Calculated properties

formula; system; theory; remark; result
SiO2/4H-SiC(1-100) stack; "C atom (bonded to 4 Si at 1.88 to 1.92 Å; 4.8 Å from the defect's centre; 1.0 Å into the 4H-SiC from the interface) at interstitial H (charge +1; 1.3 Å into the amorphous SiO2 from the interface) in a stack"; r2SCAN ΔSCF on HSE06 geometries; "atoms' shifts narrowly missed their lab check; one small model of the interface"; core-level C 1s binding-energy shift (relative to the mean line inside the 4H-SiC without the defect) 0.62 eV
bare β-Si3N4(0001); "C atom (bonded to 3 H and C; 2.0 Å above the adsorbate-free surface's top heavy atom; one of 2 alike) of intact adsorbed AlEt3, coverage 0.67 per nm²"; HSE06 ΔSCF on r2SCAN+rVV10 geometries; "not checked against measurements; the surface is metastable, as it has a lower form; at best metastable, as a reacted form is lower"; core-level C 1s binding-energy shift (relative to C bonded to 3 H and C in gaseous AlEt3) 0.58 eV